Within r2SCAN+rVV10, the band of the torsion of OH bonded to Si (mixed with the bend of OH bonded to Hf; one mode per cell) at the reacting site after the step Hf-O-H* + Ti(OMe)4 → Hf-O-Ti(OMe)3* + MeOH (earlier: HfCl4 binds at O-H and loses Cl as HCl, then H2O replaces the grafted group's Cl with OH, releasing HCl (three times)) on (101)-oriented alpha-cristobalite SiO2 with 4.9 Q3 Si-OH surface sites per nm² (slab model with a cell area of 1.6 nm²) (remark: not checked against measurements; the product may have lower forms) is found to have an infrared intensity per cell for polarization perpendicular to the surface of 1.9 km/mol. The band of the scissor of SiH2 bonded to Si (mixed with the scissor of SiH2 bonded to Ge and Si; one mode per cell) at the reacting site after the step Si2H6(g) → Si2H5* + H* (at the two atoms of one dimer (bare Si and bare Ge)) on clean Si(001)-(2×1) surface (slab model with a cell area of 2.4 nm²) was studied in r2SCAN+rVV10 (remark: not checked against measurements; the product may have lower forms), where its infrared intensity per cell for polarization perpendicular to the surface equals 0.2 km/mol. The band of the antisymmetric Si-N stretch of NH bonded to two Si (one mode per cell) at the reacting site before the step N-H* + Hf(NEtMe)4 → N-Hf(NEtMe)3* + HNEtMe on β-Si3N4(0001) with 6.0 NH2/nm² and 6.0 NH/nm² (slab model with a cell area of 1.5 nm²) was studied in r2SCAN+rVV10 (remark: not checked against measurements; less sure, as it couples to atoms that were held), where its infrared intensity per cell for polarization perpendicular to the surface equals 3.3 km/mol.